{"formula": "Sn2Pb3Si3", "sg": "Cmm2", "case": "+1% biaxial strain in the (001) plane", "xc": "PET-MAD-S 1.6 (machine-learned potential)", "wavenumber of the lowest-lying optical phonon at the Brillouin zone centre (negative if imaginary) [cm⁻¹]": 25.51}
{"formula": "ordered In0.75Ga0.25Sb0.25As0.75", "sg": "Amm2, orthorhombic", "case": "+1.2% biaxial strain in the (100) plane", "xc": "GGA-PBEsol", "wavenumber of the lowest-lying optical phonon at the Brillouin zone centre (negative if imaginary) [cm⁻¹]": 41.21}
{"formula": "AgCdIrH6", "sg": "F-43m, cubic", "xc": "BLYP+D3(BJ)+SOC", "wavenumber of the lowest-lying optical phonon at the Brillouin zone centre (negative if imaginary) [cm⁻¹]": -382.7}
{"formula": "Nb2BC", "sg": "Amm2, orthorhombic", "xc": "MACE-MPA-0 (machine-learned potential)", "wavenumber of the lowest-lying optical phonon at the Brillouin zone centre (negative if imaginary) [cm⁻¹]": 154.6}
{"formula": "ordered Ga0.5Al0.5As", "sg": "R-3m, rhombohedral", "xc": "GFN1-xTB (tight binding)", "wavenumber of the lowest-lying optical phonon at the Brillouin zone centre (negative if imaginary) [cm⁻¹]": 111.3}
{"formula": "Hg2Zn3S5", "sg": "R3m", "case": "-1% uniaxial strain along [11-20]", "xc": "GGA-PBEsol", "wavenumber of the lowest-lying optical phonon at the Brillouin zone centre (negative if imaginary) [cm⁻¹]": 22.79}
{"formula": "PtAu2", "sg": "P-3m1", "xc": "EAM (force field)", "wavenumber of the lowest-lying optical phonon at the Brillouin zone centre (negative if imaginary) [cm⁻¹]": 39.14}
{"formula": "CsKBrI", "sg": "R3m", "case": "-1% uniaxial strain along [0001]", "xc": "GGA-PBEsol", "wavenumber of the lowest-lying optical phonon at the Brillouin zone centre (negative if imaginary) [cm⁻¹]": 53.90, "average ε_∞": 2.819, "zero-frequency electronic refractive index (directional average)": 1.679, "extraordinary minus ordinary refractive index": 0.004}
{"formula": "RbKAgTiOF5", "sg": "Imm2, orthorhombic", "xc": "GGA-PBEsol", "wavenumber of the lowest-lying optical phonon at the Brillouin zone centre (negative if imaginary) [cm⁻¹]": -63.47, "average ε_∞": 2.867, "zero-frequency electronic refractive index (directional average)": 1.693}
{"formula": "YAu2Si2", "sg": "I4/mmm, tetragonal", "case": "+6.75% shear strain between [110] and [001]", "xc": "HSE", "wavenumber of the lowest-lying optical phonon at the Brillouin zone centre (negative if imaginary) [cm⁻¹]": 50.34}
{"formula": "ilmenite TiFeO3", "xc": "r²SCAN", "wavenumber of the lowest-lying optical phonon at the Brillouin zone centre (negative if imaginary) [cm⁻¹]": 167.7}
{"formula": "ZrSnO4", "sg": "Cmmm, orthorhombic", "case": "at 8 GPa", "xc": "HISS", "wavenumber of the lowest-lying optical phonon at the Brillouin zone centre (negative if imaginary) [cm⁻¹]": 103.9}